First-principles data

1. CsGaO2 [Fd-3m], (100) surface: r²SCAN (remark: perhaps lowered by a distortion) γ_surf 0.8 J m⁻²
2. Ti3CP [Cmcm], (130) surface: r²SCAN γ_surf 1.9 J m⁻²
3. Li4Mo3O8 (11-1) surface [C2]: r2SCAN+U+rVV10 γ_surf 1.0 J m⁻²
4. PrPO4 (praseodymium orthophosphate) [I4_1/amd], (310) face: r²SCAN γ_surf 0.9 J m⁻²
5. tetragonal LaC2 [I4/mmm], (110) surface: r2SCAN+rVV10 γ_surf 0.8 J m⁻²
6. Fe7Al (001) surface [I4/mmm]: r²SCAN γ_surf 2.2 J m⁻²
7. Mg2HgZn2Se5 [I-4m2], (001) surface: r²SCAN (remark: may be polar) γ_surf 1.3 J m⁻²
8. Cu5Si (pentacopper silicide) [P-62m], (11-20) face: r²SCAN γ_surf 1.3 J m⁻²
9. ordered PbTe0.5S0.5 (10-17) surface [R-3m]: r2SCAN+rVV10 γ_surf 0.4 J m⁻²
10. InTe [R3m], (01-18) surface: r2SCAN+rVV10 (remark: may be polar) γ_surf 0.4 J m⁻²
11. Ca8Ta11PO38 (110) surface [P2]: r²SCAN γ_surf 0.9 J m⁻²
12. K2Pb2O3 (110) surface [I2_13]: r2SCAN+rVV10 γ_surf 0.6 J m⁻²